Relaxed structures from a DFT study of a Ga vacancy near the interface of SiO2 on the polar faces of Al0.25Ga0.75N

They can include metastable forms and reference structures, such as a clean host or a free molecule. Learned potentials proposed many of the starting structures, and made any amorphous part.

A periodic cell (Al20Ga58H6N75O73Si33, charge +4, net moment 1 μB), relaxed in r2SCAN:
265
Lattice="11.4786 0 0 -0.4415 11.4701 0 0.8757 -0.6175 24.9292" pbc="T T T"
N 2.355 8.763 0.369
N 8.527 7.158 0.49
N 4.636 11.047 0.558
N 9.431 4.148 0.679
N 3.34 5.672 0.708
N 0.188 6.41 0.672
N 5.445 7.91 0.652
N 1.884 0.406 0.845
N 7.231 1.902 0.825
N 1.053 3.366 0.84
N 6.294 4.937 0.765
N 10.741 9.527 0.817
N 7.788 10.308 0.84
N 10.373 1.115 0.912
N 4.152 2.666 0.894
Al 1.076 10.016 1.084
Ga 1.951 6.985 1.211
Ga 10.327 7.676 1.192
Ga 4.121 9.278 1.163
Ga 6.805 0.081 1.317
Ga 3.754 0.823 1.256
Ga 11.184 4.674 1.326
Ga 8.093 5.406 1.286
Ga 7.24 8.499 1.286
Al 0.589 1.636 1.428
Ga 9.019 2.384 1.374
Ga 5.925 3.176 1.433
Ga 2.805 3.938 1.409
Al 5.036 6.182 1.391
Al 9.49 10.842 1.405
N 1.179 9.9 3.017
N 2.002 6.963 3.208
N 10.32 7.715 3.225
N 7.191 8.476 3.248
N 4.159 9.211 3.171
N 6.798 0.086 3.284
N 3.721 0.822 3.288
N 0.634 1.602 3.32
N 8.968 2.416 3.322
N 2.825 3.965 3.346
N 11.194 4.663 3.284
N 8.063 5.455 3.257
N 5.024 6.216 3.281
N 9.484 10.785 3.309
N 5.909 3.204 3.365
Ga 1.943 0.214 3.671
Ga 10.89 9.504 3.667
Ga 0.205 6.455 3.835
Al 2.438 8.711 3.761
Ga 10.298 1.148 3.909
Ga 7.208 1.881 3.943
Ga 4.133 2.635 3.909
Ga 1.056 3.401 3.93
Ga 9.409 4.206 3.921
Al 6.333 4.97 3.902
Al 3.284 5.719 3.895
Ga 8.544 7.23 3.876
Al 5.457 7.981 3.86
Ga 7.688 10.264 3.89
Ga 4.601 10.997 3.871
N 11.22 10.416 5.536
N 0.605 11.31 5.539
N 2.605 8.568 5.679
N 6.324 4.985 5.803
N 3.243 5.726 5.803
N 0.207 6.438 5.832
N 8.542 7.275 5.839
N 5.454 8.033 5.779
N 10.203 1.235 5.853
N 7.157 1.857 5.889
N 4.102 2.639 5.861
N 1.008 3.389 5.87
N 9.44 4.257 5.873
N 7.683 10.314 5.861
N 4.633 11 5.864
Al 1.946 6.942 6.441
Al 6.83 0.096 6.491
Ga 0.469 1.644 6.53
Ga 8.908 2.477 6.487
Ga 5.911 3.224 6.504
Ga 2.776 3.944 6.485
Al 11.195 4.648 6.463
Ga 8.055 5.459 6.532
Ga 5.014 6.255 6.52
Ga 7.201 8.53 6.53
Al 4.199 9.258 6.484
Ga 9.406 10.938 6.5
Ga 4.043 0.92 6.609
Ga 10.254 7.425 6.588
N 11.193 4.688 8.338
N 1.938 6.975 8.314
N 6.765 0.122 8.38
N 3.684 0.904 8.445
N 0.654 1.585 8.426
N 8.97 2.408 8.395
N 5.864 3.245 8.444
N 2.811 3.934 8.405
N 10.299 7.79 8.422
N 4.188 9.249 8.375
N 9.452 10.789 8.393
N 8.04 5.466 8.472
N 5.064 6.261 8.504
N 7.144 8.501 8.475
N 1.077 10.121 8.698
Ga 2.404 8.749 8.948
Ga 10.299 1.129 9.038
Al 4.125 2.725 8.998
Ga 0.165 6.467 9.001
Ga 7.664 10.3 9.047
Al 1.974 0.433 9.139
Ga 7.206 1.927 9.068
Ga 1.036 3.416 9.078
Ga 9.422 4.186 9.054
Ga 3.28 5.705 9.074
Ga 10.764 9.567 9.136
Ga 4.585 11.034 9.102
Al 6.322 4.969 9.165
Ga 8.498 7.254 9.152
Al 5.429 8.017 9.186
N 4.094 2.75 10.81
N 10.309 1.134 10.915
N 9.439 4.122 10.949
N 0.166 6.511 10.898
N 2.374 8.693 10.881
N 7.713 10.312 10.944
N 7.256 1.936 11.002
N 0.99 3.328 11.005
N 3.202 5.738 11.04
N 4.539 11.046 11.049
N 2.021 0.44 11.059
N 6.322 4.949 11.108
N 8.547 7.262 11.067
N 10.836 9.599 11.127
N 5.351 8.096 11.156
Al 1.883 6.97 11.292
Ga 6.809 0.131 11.561
Ga 3.839 1.043 11.628
Al 0.556 1.563 11.624
Al 9.024 2.39 11.599
Ga 5.826 3.106 11.628
Ga 11.194 4.688 11.568
Ga 1.208 10.086 11.647
Ga 9.437 10.858 11.646
Ga 2.752 3.91 11.691
Ga 8.16 5.421 11.695
Ga 7.221 8.56 11.719
Al 3.953 9.355 11.701
Ga 4.983 6.23 11.836
Ga 10.333 7.752 11.782
O 5.042 1.951 13.044
O 2.631 9.797 13.104
O 11.705 0.934 13.213
H 2.784 3.778 13.204
O 6.945 -0.066 13.319
O 9.315 2.135 13.278
O 11.396 5.207 13.282
H 10.54 7.898 13.301
O 8.706 5.265 13.388
O 7.543 8.913 13.473
O 4.989 6.021 13.64
O 9.084 11.039 13.744
Si 10.295 1.089 14.011
Si 7.492 10.401 14.079
Si 10.086 5.26 14.224
O 3.247 7.699 14.518
Si 5.181 2.27 14.673
Si 2.974 9.28 14.678
O 6.367 3.402 14.75
O 4.379 10.034 14.863
Si 4.11 6.37 14.957
O 3.707 2.729 15.139
O 10.156 4.001 15.216
O 2.966 5.242 15.225
O 10.081 6.577 15.191
O 10.614 1.463 15.538
O 5.581 1.004 15.57
O 6.891 10.46 15.583
O 1.137 3.241 15.686
Si 2.666 3.764 15.826
O 1.863 9.534 15.812
Si 5.336 10.899 15.848
O 7.732 5.601 15.871
Si 11.057 2.968 16.044
Si 7.095 4.089 16.053
O 4.991 6.63 16.327
Si 8.911 6.685 16.296
O 8.586 8.279 16.508
O 10.878 9.645 16.622
O 8.108 3.029 16.735
O 5.876 4.305 17.104
Si 0.919 9.37 17.143
Si 9.431 9.4 17.339
O 4.804 10.531 17.319
O 2.957 3.805 17.391
O 10.595 3.1 17.596
O 8.588 10.763 17.612
Si 5.549 5.797 17.65
O 9.428 6.198 17.754
O 1.035 7.903 17.862
Si 9.033 2.987 18.081
O 1.377 10.485 18.246
O 6.88 6.301 18.481
Si 3.099 4.639 18.743
O 4.355 5.664 18.725
Si 5.314 -0.419 18.845
O 9.829 8.912 18.841
Si 8.423 0.063 18.927
O 8.858 1.604 18.875
Si 8.383 5.789 18.925
O 4.412 0.926 19.031
O 1.793 5.556 18.992
O 6.837 -0.009 19.089
O 8.524 4.178 19.072
Si 1.343 7.083 19.245
Si 1.596 -0.372 19.739
O 1.976 1.196 19.84
O 3.348 3.454 19.811
O 4.409 9.808 19.803
Si 3.454 1.858 19.959
O 2.549 7.869 19.994
Si 9.867 9.846 20.173
O 8.566 10.783 20.249
O 11.118 10.861 20.207
O 8.861 6.48 20.313
O 11.542 6.941 20.25
Si 3.21 9.164 20.677
O 2.097 10.335 20.832
Si 10.153 7.148 21.022
O 9.94 8.728 21.33
O 4.108 1.77 21.449
O 5.916 -0.227 22.017
O 3.625 8.73 22.218
Si 5.086 1.065 22.447
O 10.164 6.483 22.558
O 6.102 8.603 23.126
O 6.296 1.933 23.163
O 1.618 7.22 23.175
O 5.425 3.989 23.31
O 8.909 4.185 23.345
O 11.574 4.179 23.265
O 10.152 1.885 23.415
O 2.813 4.577 23.352
O 7.428 6.178 23.393
O 4.782 6.452 23.446
O 1.528 0.83 23.467
Si 2.71 8.327 23.493
Ga 6.02 10.345 23.493
Ga 1.253 5.498 23.621
O 8.656 8.275 23.6
O 10.338 10.293 23.628
O 7.759 10.879 23.567
O 4.124 0.47 23.658
Ga 7.165 4.167 23.742
Si 9.026 6.71 23.668
Ga 11.257 0.553 23.834
Si 10.274 3.435 23.789
Si 4.255 4.963 23.846
Si 6.167 7.211 23.81
O 1.93 9.764 23.783
Si 2.672 -0.12 24.005
Si 8.857 9.816 23.985
H 8.115 1.256 24.729
H 1.952 2.745 24.742
H 11.5 9.005 24.729
H 5.104 2.098 24.807

A periodic cell (Al20Ga58H6N75O73Si33, net moment 1 μB), relaxed in r2SCAN:
265
Lattice="11.4786 0 0 -0.4415 11.4701 0 0.8757 -0.6175 24.9292" pbc="T T T"
N 2.275 8.827 0.421
N 8.469 7.168 0.47
N 4.601 11.054 0.553
N 9.376 4.149 0.658
N 6.217 4.888 0.724
N 3.273 5.706 0.69
N 0.131 6.434 0.666
N 5.403 7.92 0.654
N 1.846 0.405 0.849
N 7.197 1.897 0.843
N 1.009 3.389 0.821
N 10.727 9.554 0.818
N 7.755 10.313 0.809
N 10.346 1.132 0.9
N 4.107 2.696 0.937
Ga 8.005 5.399 1.231
Ga 1.893 7.014 1.222
Ga 10.265 7.699 1.195
Ga 4.078 9.29 1.174
Al 1.025 10.056 1.239
Ga 6.767 0.078 1.32
Ga 3.72 0.843 1.267
Ga 11.126 4.691 1.31
Ga 7.195 8.507 1.28
Al 0.564 1.655 1.428
Ga 8.984 2.388 1.379
Ga 2.758 3.97 1.406
Al 4.994 6.167 1.351
Al 9.455 10.853 1.393
Ga 5.886 3.165 1.48
N 3.699 0.851 3.25
N 8.005 5.449 3.219
N 1.943 7.003 3.206
N 10.248 7.715 3.174
N 7.134 8.486 3.23
N 4.09 9.229 3.172
N 1.076 9.977 3.178
N 6.746 0.092 3.272
N 0.596 1.646 3.292
N 8.943 2.409 3.322
N 2.778 3.997 3.339
N 11.141 4.689 3.257
N 4.978 6.221 3.253
N 9.414 10.803 3.268
N 5.88 3.208 3.391
Ga 1.919 0.316 3.822
Ga 0.138 6.48 3.84
Al 5.398 7.99 3.84
Al 2.369 8.748 3.802
Ga 10.757 9.502 3.792
Ga 10.293 1.13 3.897
Ga 7.181 1.877 3.945
Ga 4.092 2.652 3.921
Ga 1.002 3.438 3.926
Ga 9.362 4.213 3.902
Al 6.288 4.979 3.901
Al 3.234 5.748 3.884
Ga 8.486 7.222 3.863
Ga 7.632 10.277 3.885
Ga 4.546 11.022 3.886
N 1.957 0.558 5.739
N 2.558 8.577 5.697
N 10.51 9.457 5.703
N 10.279 1.137 5.83
N 9.409 4.228 5.85
N 6.289 4.984 5.797
N 3.206 5.756 5.789
N 0.157 6.456 5.817
N 8.482 7.244 5.816
N 5.394 8.032 5.755
N 7.575 10.323 5.841
N 7.159 1.854 5.881
N 4.089 2.662 5.861
N 0.961 3.468 5.857
N 4.572 11.02 5.856
Ga 8.941 2.419 6.446
Al 11.145 4.711 6.442
Al 1.884 6.95 6.428
Ga 9.367 10.836 6.437
Al 6.732 0.108 6.469
Ga 3.706 0.851 6.49
Ga 0.547 1.659 6.476
Ga 5.87 3.201 6.481
Ga 2.752 3.96 6.45
Ga 8.04 5.465 6.506
Ga 4.98 6.256 6.499
Ga 10.266 7.703 6.452
Ga 7.156 8.518 6.483
Al 4.159 9.282 6.463
N 11.149 4.702 8.322
N 1.897 6.982 8.309
N 9.377 10.811 8.348
N 6.717 0.13 8.357
N 3.65 0.918 8.417
N 0.603 1.623 8.395
N 8.943 2.408 8.362
N 5.835 3.247 8.431
N 2.784 3.944 8.383
N 10.233 7.767 8.372
N 7.103 8.498 8.44
N 4.153 9.253 8.356
N 7.998 5.456 8.452
N 5.027 6.264 8.491
N 1.024 10.131 8.775
Ga 2.353 8.779 8.907
Al 1.926 0.436 9.022
Ga 10.274 1.128 8.978
Ga 7.175 1.925 9.021
Al 4.091 2.702 8.951
Ga 0.999 3.432 9.029
Ga 9.385 4.188 9.015
Ga 3.239 5.712 9.048
Ga 0.093 6.494 8.952
Ga 10.689 9.55 8.997
Ga 7.609 10.306 8.991
Ga 4.523 11.064 9.039
Al 6.289 4.967 9.136
Ga 8.476 7.249 9.098
Al 5.394 8.027 9.156
N 4.063 2.746 10.786
N 10.275 1.148 10.877
N 9.407 4.127 10.923
N 0.13 6.528 10.864
N 2.359 8.703 10.905
N 7.641 10.317 10.898
N 1.959 0.488 10.983
N 7.228 1.931 10.967
N 0.966 3.361 10.963
N 3.172 5.749 11.031
N 8.501 7.248 11.031
N 10.676 9.572 10.998
N 4.498 11.049 11.001
N 6.292 4.945 11.094
N 5.332 8.094 11.129
Ga 1.038 10.094 11.051
Al 1.847 6.989 11.255
Ga 6.748 0.131 11.523
Ga 3.767 1.013 11.52
Ga 11.171 4.712 11.512
Ga 9.376 10.861 11.533
Al 0.526 1.601 11.561
Al 8.988 2.394 11.556
Ga 5.795 3.098 11.587
Ga 2.723 3.912 11.66
Ga 8.136 5.425 11.673
Ga 10.284 7.774 11.736
Ga 7.195 8.558 11.671
Al 3.942 9.359 11.728
Ga 4.957 6.241 11.801
O 5.09 1.984 13.038
O 11.697 1.114 13.194
H 2.771 3.766 13.177
H 10.501 7.867 13.247
O 6.912 -0.121 13.285
O 9.235 2.164 13.255
O 11.391 5.162 13.251
O 3.081 9.68 13.252
O 8.698 5.263 13.383
O 7.587 8.915 13.429
O 4.998 6.057 13.624
O 9.104 11.077 13.651
Si 10.271 1.143 13.944
Si 7.544 10.411 14.01
Si 10.092 5.241 14.191
Si 5.234 2.201 14.663
O 6.403 3.35 14.838
O 3.237 7.585 14.807
Si 3.178 9.192 14.801
Si 4.181 6.288 15
O 3.754 2.598 15.186
O 10.196 3.998 15.218
O 3.085 5.112 15.248
O 10.106 6.548 15.185
O 4.603 9.769 15.254
O 5.63 0.906 15.524
O 10.582 1.457 15.5
O 7.095 10.521 15.563
O 1.186 3.177 15.692
Si 2.729 3.657 15.846
O 1.957 9.563 15.831
O 7.806 5.522 15.944
Si 11.092 2.935 16.011
Si 5.541 10.864 15.953
Si 7.168 4.005 16.122
O 5.134 6.489 16.338
Si 8.982 6.637 16.326
O 8.67 8.233 16.584
O 10.942 9.67 16.689
O 8.192 2.94 16.787
O 5.993 4.199 17.227
Si 1.015 9.406 17.154
O 3.006 3.724 17.419
Si 9.501 9.373 17.408
O 5.206 10.661 17.502
O 10.684 3.06 17.585
Si 5.653 5.713 17.693
O 8.597 10.69 17.749
O 9.528 6.144 17.772
O 1.104 7.946 17.915
Si 9.143 2.932 18.115
O 1.494 10.544 18.234
O 6.975 6.244 18.526
Si 3.167 4.601 18.746
O 4.429 5.621 18.734
O 9.019 1.562 18.941
O 1.874 5.551 18.941
O 9.94 8.881 18.897
Si 5.506 -0.405 19.045
Si 8.489 5.748 18.952
Si 8.548 0.033 19.092
O 8.642 4.135 19.1
O 4.548 0.904 19.186
Si 1.429 7.07 19.264
O 6.992 0.033 19.448
Si 1.75 -0.361 19.751
O 3.425 3.456 19.846
O 4.54 9.729 19.834
O 2.128 1.2 19.946
O 2.647 7.835 20.009
Si 3.606 1.875 20.101
Si 10.048 9.81 20.231
O 11.269 10.853 20.2
O 8.962 6.479 20.311
O 11.641 6.845 20.281
O 8.759 10.754 20.376
Si 3.324 9.12 20.719
O 2.23 10.307 20.81
Si 10.258 7.095 21.07
O 10.165 8.685 21.365
O 4.31 1.915 21.552
O 5.753 -0.257 22.08
O 3.654 8.665 22.253
Si 5.231 1.157 22.608
O 10.142 6.432 22.585
O 6.158 8.622 23.126
O 5.337 4.163 23.209
O 1.543 7.302 23.211
O 11.483 4.231 23.259
O 2.739 4.697 23.311
O 6.439 1.92 23.384
O 10.163 1.898 23.357
O 8.767 4.096 23.352
O 7.399 6.24 23.367
O 8.189 -0.573 23.533
O 1.532 0.874 23.47
O 4.679 6.59 23.507
O 8.736 8.316 23.53
Si 2.679 8.373 23.529
Ga 6.005 10.357 23.496
Ga 1.167 5.559 23.637
O 10.326 10.341 23.607
Ga 7.008 3.709 23.706
Si 8.956 6.73 23.654
O 1.971 9.851 23.659
O 4.116 0.635 23.75
Ga 11.263 0.588 23.845
Si 10.191 3.445 23.768
Si 4.191 5.061 23.814
Si 6.146 7.22 23.803
Si 2.692 -0.065 24.014
Si 8.848 9.844 23.964
H 8.031 1.256 24.746
H 1.915 2.765 24.724
H 11.549 9.031 24.726
H 5.081 2.134 24.854

A periodic cell (Al20Ga58H6N75O73Si33, charge +4, net moment 1 μB), relaxed in r2SCAN:
265
Lattice="11.4786 0 0 -0.4415 11.4701 0 0.8757 -0.6175 24.9292" pbc="T T T"
N 2.352 8.735 0.401
N 8.472 7.115 0.453
N 4.648 11.007 0.511
N 0.161 6.406 0.648
N 5.42 7.888 0.631
N 9.395 4.123 0.662
N 6.236 4.866 0.723
N 3.299 5.682 0.681
N 7.205 1.87 0.845
N 1.034 3.401 0.794
N 10.716 9.501 0.85
N 7.755 10.278 0.82
N 1.881 0.416 0.924
N 10.34 1.126 0.89
N 4.14 2.706 0.901
Al 1.07 9.992 0.988
Ga 3.838 0.851 1.118
Ga 10.255 7.606 1.115
Ga 8.015 5.363 1.219
Ga 1.926 6.973 1.222
Ga 7.202 8.463 1.248
Ga 4.116 9.254 1.164
Ga 6.784 0.047 1.304
Al 0.536 1.696 1.347
Ga 11.14 4.678 1.292
Al 5.015 6.146 1.339
Al 9.44 10.859 1.327
Ga 8.982 2.377 1.371
Ga 2.786 3.962 1.388
Ga 5.912 3.157 1.475
N 1.135 9.91 3.038
Ga 1.972 0.299 3.188
N 3.766 0.839 3.207
N 8.032 5.424 3.228
N 1.966 6.972 3.212
N 10.268 7.659 3.167
N 7.162 8.456 3.227
N 4.123 9.206 3.168
N 6.78 0.062 3.276
N 0.616 1.628 3.265
N 8.971 2.377 3.334
N 2.805 3.969 3.335
N 11.169 4.658 3.26
N 5.001 6.2 3.254
Ga 10.806 9.454 3.314
N 9.456 10.768 3.278
N 5.903 3.182 3.397
Ga 0.183 6.449 3.818
Ga 8.498 7.196 3.85
Al 5.421 7.966 3.844
Al 2.411 8.713 3.84
Ga 10.325 1.107 3.865
Ga 7.198 1.849 3.936
Ga 4.114 2.633 3.9
Ga 1.041 3.418 3.9
Ga 9.387 4.191 3.891
Al 6.307 4.96 3.891
Al 3.261 5.729 3.887
Ga 7.651 10.236 3.857
Ga 4.572 10.983 3.858
N 2.489 8.668 5.71
N 10.307 1.119 5.826
N 0.993 3.433 5.85
N 6.306 4.969 5.797
N 3.217 5.732 5.796
N 0.181 6.46 5.817
N 8.518 7.258 5.822
N 5.433 8.025 5.767
N 7.611 10.297 5.841
N 7.17 1.826 5.887
N 4.081 2.625 5.856
N 9.44 4.225 5.856
N 4.585 10.994 5.851
N 1.843 -0.021 6.031
N 0.95 10.416 6.021
Al 11.184 4.696 6.448
Al 1.944 7.024 6.402
Al 4.114 9.226 6.439
Al 6.737 0.081 6.483
Ga 8.912 2.455 6.457
Ga 5.889 3.2 6.486
Ga 2.785 3.967 6.474
Ga 8.036 5.437 6.518
Ga 4.989 6.252 6.503
Ga 7.154 8.493 6.521
Ga 3.928 0.886 6.574
Ga 0.408 1.815 6.607
Ga 10.226 7.43 6.575
Ga 9.17 11.018 6.584
N 11.186 4.684 8.326
N 1.927 6.975 8.3
N 6.753 0.106 8.373
N 3.668 0.898 8.445
N 0.65 1.591 8.446
N 8.982 2.381 8.367
N 5.862 3.23 8.431
N 2.806 3.929 8.397
N 10.281 7.789 8.414
N 4.173 9.241 8.362
N 9.437 10.774 8.404
N 8.035 5.451 8.46
N 5.054 6.252 8.494
N 7.131 8.487 8.469
N 1.061 10.124 8.747
Ga 2.397 8.742 8.947
Al 4.12 2.71 8.987
Ga 9.418 4.176 9.041
Ga 0.162 6.471 8.986
Ga 10.296 1.123 9.068
Ga 7.198 1.914 9.054
Ga 1.044 3.441 9.098
Ga 3.267 5.708 9.06
Ga 8.484 7.24 9.15
Ga 7.624 10.273 9.068
Ga 4.56 11.025 9.09
Al 1.979 0.436 9.174
Al 6.311 4.959 9.153
Al 5.408 8.01 9.176
Ga 10.755 9.543 9.159
N 4.088 2.747 10.802
N 10.304 1.125 10.931
N 9.432 4.11 10.935
N 0.153 6.51 10.885
N 2.364 8.691 10.89
N 7.253 1.929 10.989
N 0.985 3.328 11.012
N 3.192 5.736 11.03
N 7.705 10.305 10.953
N 4.53 11.043 11.046
N 2.015 0.443 11.082
N 6.316 4.946 11.1
N 8.536 7.257 11.064
N 10.824 9.597 11.138
N 5.342 8.093 11.153
Al 1.871 6.965 11.291
Ga 6.796 0.128 11.563
Ga 3.841 1.045 11.637
Al 0.552 1.566 11.644
Al 9.014 2.387 11.605
Ga 5.82 3.105 11.619
Ga 11.184 4.689 11.565
Ga 2.753 3.912 11.695
Ga 8.153 5.414 11.69
Ga 7.207 8.55 11.728
Al 3.945 9.353 11.707
Ga 1.204 10.082 11.665
Ga 9.426 10.849 11.673
Ga 4.97 6.227 11.832
Ga 10.322 7.742 11.787
O 5.043 1.961 13.041
O 2.633 9.808 13.118
O 11.696 0.936 13.227
H 2.787 3.779 13.207
O 6.944 -0.063 13.319
O 9.306 2.134 13.282
O 11.411 5.203 13.274
H 10.532 7.889 13.303
O 8.727 5.259 13.374
O 7.533 8.916 13.48
O 4.969 6.017 13.636
O 9.078 11.039 13.749
Si 10.286 1.094 14.025
Si 7.481 10.403 14.091
Si 10.102 5.259 14.22
O 3.244 7.71 14.515
Si 5.187 2.29 14.672
O 6.376 3.421 14.733
Si 2.987 9.292 14.697
O 4.393 10.043 14.877
Si 4.1 6.377 14.96
O 3.715 2.748 15.143
O 10.171 4.003 15.213
O 2.96 5.251 15.248
O 10.097 6.581 15.179
O 10.608 1.468 15.549
O 5.594 1.023 15.561
O 6.891 10.475 15.597
O 1.144 3.238 15.708
O 7.742 5.626 15.849
Si 2.671 3.768 15.853
O 1.907 9.552 15.856
Si 5.336 10.922 15.868
Si 7.102 4.116 16.037
Si 11.06 2.972 16.057
O 4.99 6.653 16.319
Si 8.93 6.7 16.287
O 8.638 8.301 16.508
O 10.934 9.668 16.648
O 8.109 3.056 16.726
O 5.875 4.33 17.078
Si 0.968 9.398 17.194
O 4.791 10.589 17.338
O 2.966 3.797 17.417
Si 9.482 9.416 17.35
O 10.587 3.106 17.605
Si 5.549 5.816 17.639
O 8.635 10.776 17.616
O 9.436 6.197 17.741
O 1.081 7.929 17.912
Si 9.021 3.002 18.081
O 1.421 10.524 18.294
O 6.885 6.324 18.453
O 4.365 5.675 18.719
Si 3.124 4.631 18.771
Si 5.339 -0.432 18.89
Si 8.455 0.059 18.935
O 8.828 1.617 18.868
Si 8.381 5.807 18.911
O 9.884 8.933 18.854
O 1.814 5.548 19.019
O 6.88 -0.089 19.111
O 8.515 4.196 19.07
O 4.485 0.927 19.154
Si 1.363 7.074 19.283
Si 1.657 -0.347 19.801
O 3.407 3.463 19.846
O 4.411 9.757 19.781
O 2.069 1.207 19.976
Si 3.554 1.879 20.093
O 2.556 7.844 20.066
Si 9.924 9.862 20.19
O 8.85 6.527 20.282
O 11.542 6.915 20.261
O 8.63 10.808 20.259
O 11.17 10.885 20.253
Si 3.236 9.153 20.706
O 2.128 10.322 20.885
Si 10.148 7.146 21.02
O 9.986 8.734 21.34
O 4.247 1.877 21.568
O 5.804 -0.241 22.02
O 3.652 8.744 22.249
O 10.111 6.433 22.53
Si 5.24 1.146 22.569
O 6.159 8.59 23.091
O 5.36 4.175 23.189
O 1.591 7.263 23.201
O 11.495 4.208 23.262
O 2.749 4.63 23.326
O 7.371 6.188 23.347
O 6.422 1.916 23.386
O 10.153 1.875 23.358
O 8.791 4.114 23.375
Ga 6.057 10.332 23.397
O 1.538 0.807 23.523
O 4.64 6.592 23.486
Si 2.772 8.28 23.516
O 7.799 10.866 23.509
Ga 1.192 5.524 23.587
Si 8.937 6.654 23.615
O 8.708 8.251 23.583
Ga 7.023 3.708 23.673
O 10.365 10.267 23.707
O 4.161 0.541 23.764
Ga 11.241 0.551 23.8
Si 10.205 3.426 23.759
Si 4.199 5.04 23.796
Si 6.137 7.192 23.77
O 2.009 9.758 23.887
Si 2.721 -0.104 24.034
Si 8.855 9.782 23.961
H 8.039 1.241 24.747
H 1.951 2.82 24.697
H 5.151 2.191 24.82
H 11.457 8.994 24.759
